Simulation summary

Q: What does GGA-PBEsol give for CsAgSi2 (P42/mmc)?
A: The volume is 46.6 Å³ per atom.

Q: What does mBEEF give for Ag3CdPt6 (Pm, No. 6)?
A: The theoretical band gap is 0.00 eV.

Task: estimate the WC result for ZnBeGe2As4 (I-4, No. 82) (-1% uniaxial strain parallel to [110]).
Answer: theoretical smallest direct gap 0.676 eV

Q: What does GGA-PBEsol give for NaSr2LaS4 (P2/m)?
A: The theoretical band gap is 1.64 eV.

Q: What does revTPSS give for ordered In0.2Ga0.2Al0.6N (Imm2, No. 44)?
A: The theoretical band gap is 1.91 eV.

Task: estimate the r²SCAN result for VAgBaKSe4 (I-4, No. 82).
Answer: net magnetic moment 0.12 μB per atom

Task: estimate the HSE06+BSE result for barium orthosilicate (Fddd, No. 70) (lattice fixed to that of Sr2SiO4).
Answer: refractive index at 589 nm with excitons 1.865
In experiments on unstrained Ba2SiO4 (Pnma), the refractive index is 1.81 (at 589 nm, least principal value).

Q: What does TPSS give for Rh3Ca2As (R-3m, No. 166) (under biaxial strain of -1% in the (0001) plane)?
A: The density of states within about 0.2 eV of the Fermi level is 0.514 states/eV per atom.